r²SCAN+rVV10 predicts that LaLuTe3 in No. 70 has a net magnetic moment of 0.00 μB per atom.
r²SCAN+rVV10 gives BiCo3 in No. 14 a formation energy of 0.04 eV per atom.
r²SCAN+rVV10 gives FePd3Sb4Sc4 in No. 215 a density of 6.95 g/cm³, an energy above competing phases of 67 meV/atom, a cohesive energy of 4.83 eV/atom and a states at Fermi level of 0.15 per eV per atom.
r²SCAN gives InO4Zn2 in No. 10 a volume of 12.7 Å³ per atom.